Simulation summary

HSE06 on r2SCAN+rVV10 geometries gives antipolar orthorhombic (Pbca) HfO2 (clamped to the polar phase's (011) plane at +2% biaxial strain, in its own lowest orientation) (remark: not checked against measurements) a computed E_gap of 5.95 eV.

HSE06 on r2SCAN+rVV10 geometries gives Pca2_1 Hf0.5Zr0.5O2:W with 12.5% W and 6.25% charge-compensating vacancies, both on the cation sublattice (zero stress, single Zr14Hf12W4O64 SQS, lowest-energy unconstrained switching path found, 32 f.u. reversed) (remark: the polar phase is strongly distorted) a computed E_gap (at the transition state) of 3.76 eV.

HSE06 on r2SCAN+rVV10 geometries predicts that polar orthorhombic (Pca21) ZrO2 with Ce on 6.25% of the cation sites ((001) film at 0% biaxial strain, one quasi-random Zr30Ce2O64 cell, lowest unconstrained path found for polarization reversal in 32 formula units) has a computed E_gap (at the transition state) of 4.12 eV.

HSE06 on r2SCAN+rVV10 geometries gives ZrO2 in the antipolar Pbca structure with a cation-site Ti doping level of 6.25% (epitaxially strained to the (001) plane of the polar phase at -1% biaxial strain, in its own lowest-energy orientation, single Zr30Ti2O64 SQS) (remark: not checked against measurements) a computed E_gap (counting any defect levels) of 4.67 eV.

DFT-LDA predicts that wurtzite AlN with Sb on 25% of the cation sites (stress-free, one quasi-random Al36Sb12N48 cell) (remark: the same calculation in HSE06 missed its lab check) has a computed E_gap (counting any defect levels) of 0.81 eV.

HSE06 on r2SCAN+rVV10 geometries gives monoclinic (P21/c) Hf0.5Zr0.5O2 with Gd on 6.25% of the cation sites, Si on 3.12% of the cation sites and compensating vacancies on 1.56% of the O sites (stress-free, one quasi-random Zr15Hf14Gd2SiO63 cell) (remark: not checked against measurements; 4f levels left out) a computed E_gap (counting any defect levels) of 5.45 eV.

DD-PBE0 on r2SCAN+rVV10 geometries predicts that anatase TiO2 with 1 Y for Ti and 1 interstitial Li in 8 formula units (lowest arrangement found, stress-free, space group P1) (remark: not checked against measurements; functionals give different space groups) has a computed E_gap of 3.32 eV.

DFT (PBEsol) predicts that TiO2 anatase ((001)-oriented film, in-plane lattice constants fixed to those of CaRuO3, space group I41/amd) (remark: not checked against measurements) has a computed E_gap of 2.04 eV.

HSE06 on r2SCAN+rVV10 geometries predicts that P21/c ZrO2 with 12.5% Y on the cation sublattice, 3.12% compensating vacancies on the O sublattice and sequential dopant filling of adjacent (010) cation planes (indexed in the polar cell) (relaxed lattice, Zr28Y4O62 simulation cell) (remark: not checked against measurements) has a computed E_gap (counting any defect levels) of 5.07 eV.

HSE06 hybrid DFT predicts that 75% Zr-substituted monoclinic HfO2, P21/c, with dopant layers occupying successive neighbouring cation planes perpendicular to c of the polar phase (relaxed lattice, Zr24Hf8O64 simulation cell) has a computed E_gap (counting any defect levels) of 5.36 eV.

r2SCAN+rVV10 gives the 180° ferroelectric domain wall parallel to (010) in the polar orthorhombic (Pca2_1) phase of Hf0.5Zr0.5O2 (with the tetragonal pattern kept and the polar layers shifted by half a cell, cations ordered in planes that alternate along c, at -2% biaxial strain across the polar axis) (remark: not checked against measurements) a computed E_gap (of a single domain, on the supercell's k-mesh) of 4.52 eV, a computed E_gap (with the walls, on the supercell's k-mesh) of 4.46 eV, a valence-band edge shift with respect to the single domain of 0.07 eV and a conduction band offset relative to a single domain of 0.01 eV.

HSE06 on r2SCAN+rVV10 geometries predicts that wurtzite AlN with 18.8% Zn on the cation sublattice compensated by V_N on 6.25% of N sites (fully relaxed Al39Zn9N45 supercell, one special quasi-random structure) (remark: this method missed its lab check) has a computed E_gap (counting any defect levels) of 2.05 eV.

HSE06 on r2SCAN+rVV10 geometries predicts that Hf0.5Zr0.5O2 in the tetragonal P42/nmc structure with Gd replacing 6.25% of the cations, charge-balanced by vacancies on 1.56% of the O sites (epitaxially strained to the (111) plane of the polar phase at -1% biaxial strain, in its own lowest-energy orientation, single Hf15Zr15Gd2O63 SQS) (remark: not checked against measurements; 4f levels left out) has a computed E_gap (counting any defect levels) of 5.71 eV.

r2SCAN+rVV10 predicts that perovskite SrTiO3 with 2 Nb for Ti and 1 Sr vacancy in 4 formula units (lowest arrangement found, stress-free, space group C2) (remark: not checked against measurements) has a computed E_gap of 2.42 eV.

HSE06 on r2SCAN+rVV10 geometries predicts that α-PbO2-type TiO2 with 2 Y for Ti and 1 W for Ti in 8 formula units (lowest arrangement found, stress-free, space group P1) (remark: not checked against measurements; the α-PbO2-type cell is partly reconstructed; the α-PbO2-type cell's phonons weren't tested) has a computed E_gap of 4.30 eV.

HSE06 on r2SCAN+rVV10 geometries predicts that anatase-type TiO2 with 3 Sc on the Ti sublattice and 1 Sc in interstitial positions per 12 formula units (lowest in energy of the arrangements tried, cell shape and volume relaxed, space group P1) (remark: not checked against measurements) has a computed E_gap of 4.09 eV.